Calculations on a neutral Mg-on-La antisite defect (13-fold site) in La$_{5}$Mg$_{4}$Sr in P4/mmm (40-atom cell, from the pure elements) with OFR2 (remark: doubtful: it includes the strain energy of another functional's geometry) yield a formation energy of 0.2 eV.

With DFT (r2SCAN), we obtain for a (010) slab of Ni$_{3}$PdCo$_{4}$ in C2/m (5.0 Å film) a magnetic moment of 1.3 μB per atom.